Computed values

crystal	system	theory	remark	result
H-covered GaN(0001)	neutral S atom on N's site, H on three top atoms in four, 1.05 nm² cell	r2SCAN+rVV10	this method missed its lab check; the polar slab has an unscreened field; the reference has a trapped carrier, so it depends on that one's depth	segregation energy from the 6th to the 2nd atomic layer, negative if favorable -1.57 eV; E$_{seg}$(6→4), negative = favourable -0.51 eV
adsorbate-free GaAs(110)	neutral O atom on As's site, A = 1.35 nm² per surface cell	rev-vdW-DF2//r2SCAN+rVV10	r2SCAN+rVV10 missed its lab check; includes a rearrangement of the surface; the dopant has lost some of that site's bonds	segregation energy from the 6th to the 2nd atomic layer, negative if favorable -0.36 eV
adsorbate-free AlSb(110)	neutral Ge atom on Al's site, A = 1.61 nm² per surface cell	RPBE//r2SCAN+rVV10	r2SCAN+rVV10 missed its lab check; its electronic state is in doubt	segregation energy from the 6th to the 2nd atomic layer, negative if favorable -0.08 eV
H-covered Ge(110)	neutral Te atom on Ge's site, 1.36 nm² cell	RPBE//r2SCAN+rVV10	r2SCAN+rVV10 missed its lab check; includes a rearrangement of the surface	segregation energy from the 6th to the 2nd atomic layer, negative if favorable -1.05 eV